Computed values

Pn-3m Ag2O(110) on Fd-3m Ge(110); r2SCAN+rVV10; W$_{sep}$: 2.16 J m⁻²; minimum interfacial distance: 1.79 angstrom; interface dipole (ID): -0.115 eV
P63/mmc GaS(0001) on Fm-3m PbSe(100); r2SCAN+rVV10; W$_{sep}$: 0.305 J m⁻²; minimum interfacial distance: 3.58 angstrom; interface dipole (ID): -0.0664 eV
cubic GaAs(111)B on top of trigonal CaCd$_{2}$As$_{2}$(0001); r2SCAN+rVV10; W$_{sep}$: 1.20 J m⁻²; minimum interfacial distance: 2.58 angstrom; interface dipole (ID): 0.882 eV
trigonal SnSe$_{2}$(0001) on top of trigonal La$_{2}$O$_{3}$(0001); r2SCAN+rVV10; W$_{sep}$: 0.419 J m⁻²; minimum interfacial distance: 3.38 angstrom; interface dipole (ID): -0.0296 eV
tetragonal Ta$_{5}$Si$_{3}$(110) on top of hexagonal In$_{2}$Se$_{3}$(10-10); r2SCAN+rVV10 (remark: this method failed a lab check: work of separation); W$_{sep}$: 2.40 J m⁻²
orthorhombic Cu$_{2}$SnTe$_{3}$(010) on top of orthorhombic CaSO$_{4}$(100); r2SCAN+rVV10 (remark: this method failed a lab check: work of separation); W$_{sep}$: 0.298 J m⁻²
cubic AlP(110) on top of cubic PbTe(100), lattice match 2; r2SCAN+rVV10; W$_{sep}$: 0.449 J m⁻²; minimum interfacial distance: 2.50 angstrom; interface dipole (ID): 0.862 eV
R-3m CdCN2(11-20) on P4mm BaTiO3(110); r2SCAN+rVV10; W$_{sep}$: 1.11 J m⁻²; minimum interfacial distance: 2.11 angstrom; interface dipole (ID): -0.132 eV